First-principles data

When Na on Mg's site next to a vacancy of Mg in MgO [Fm-3m] (charge 0, spin 3/2, about Cs symmetry, nucleus: Na with 6 O at 2.21 to 2.25 Å, part of the defect, 2.25 Å from the atom with the most spin) is calculated with HSE06 (remark: the isotropic part lacks core polarization), the isotropic ²³Na hyperfine coupling a is -2.18 MHz and the axial ²³Na hyperfine coupling b (A∥ = a + 2b) is -0.52 MHz.